Simulation summary

We ran r2SCAN on Cu2InAlO4 (copper indium aluminum oxide) (Imm2) and found that its average electron effective mass is 0.54 m_e. We ran PBEsol on Cu4InGa3O8 (P-3m1) (+0.75% shear strain between [11-20] and [0001]) and found that its average electron effective mass is 0.54 m_e.